DFT results

- VMnAs (P4/nmm, no. 129), +1.5% biaxial strain in the (100) plane: DFT (PBEsol) (remark: doubtful: the cells may differ in a second way, such as a distortion that only some of them made, so their differences needn't come from the stated change) density of states within about 0.2 eV of the Fermi level 1.112 states/eV per atom, spin polarisation near the Fermi level 2.20 %, largest spin moment on one atom 2.317 μB, energy relative to the unstrained cell 0.784 meV/atom, mean in-plane stress, positive in tension 0.997 GPa
- Ca$_{3}$Ga (Fm$\bar{3}$m, no. 225), at 4 GPa: DFT (PBEsol) density of states within about 0.2 eV of the Fermi level 0.732 states/eV per atom, mean Fermi velocity 3.456 10⁵ m/s